First-principles data

[PBEsol] Sr3NiN2O (space group P4/mmm), -0.75% biaxial strain in the (001) plane (remark: doubtful: the gap is so narrow that the bands may be inverted): conduction-band effective mass = 2.82 m0
[r²SCAN] Ga6AlAsSb6 (space group R3m, #160), biaxially strained by +2% in the (0001) plane: density of electronic states g(E) within roughly 0.4 eV on either side of the Fermi level = 0.056 states/eV per atom, ΔE vs. the undeformed cell = 8.221 meV/atom, mean biaxial stress (tension positive) = 2.333 GPa
[r²SCAN] PdTe2 (space group P-3m1, #164), strained +2.25% in shear between [0001] and [1-100]: nearest-neighbor distance averaged over all atoms = 2.708 Å, minimum first-shell distance around Te = 2.708 Å, maximum distance from Te to its first-shell neighbors = 2.726 Å
[HSE06] SrCaCr2O8 (space group I-4m2): unit cell dimension a = 7.423 Å, cell parameter along the c axis = 6.385 Å, density = 3.395 g/cm³, nearest-neighbor distance averaged over all atoms = 1.771 Å